Computed values

Task: estimate the r²SCAN+rVV10 result for Fm-3m Pd(111) on Cmc21 Zn2PN3(100) (remark: this method failed a lab check: work of separation).
Answer: work of separation 2.07 J/m²

Task: estimate the r²SCAN result for HfTa2N [P4/nmm].
Answer: shear modulus 84 GPa and Young's modulus 225 GPa

Task: estimate the r²SCAN+rVV10 with HSE06 band edges result for a HfO2 (110) (Fm-3m)/GaSb (110) (F-43m) stack.
Answer: valence offset (film less substrate) -3.57 eV and conduction offset (film less substrate) 1.25 eV

Task: estimate the r²SCAN+rVV10 with HSE06 band edges result for a NbSe2 contact to 1L-WSi2N4 (remark: this method failed a lab check: a barrier's change between two contacts, against spectra).
Answer: electron barrier 2.34 eV and hole barrier 0.357 eV